Formula & Symmetry & Theory & Theoretical energy band gap [eV] \\
\hline
InZn₂ & R3̄m & OFR2 & 0.0 \\